Crystal	Space group	Case	Theory	Result
tetragonal B2CoN2NiY2	P-4m2, No. 115	-	OFR2	density of states within about 0.4 eV of the Fermi level 0.323 states/eV per atom
tetragonal AsCu3Se4	I-42m, No. 121	Cr_As center, 1 out of 4	PBEsol	density of states within about 0.4 eV of the Fermi level 0.452 states/eV per atom; spin polarisation near the Fermi level 7.61 %; net spin moment of the cell 1.725 μB; largest spin moment on one atom 2.046 μB
cubic Al16Ni7Ti6	Fm-3m, No. 225	Zn_Al center (12-fold site), 1 out of 16	r²SCAN	density of states within about 0.4 eV of the Fermi level 0.390 states/eV per atom
Co2FeAl	Fm-3m	Ag substituting for Al, 1 in 8	PBEsol	density of states within about 0.4 eV of the Fermi level 0.485 states/eV per atom; spin polarisation near the Fermi level -2.62 %; net spin moment of the cell 38.36 μB; largest spin moment on one atom 2.698 μB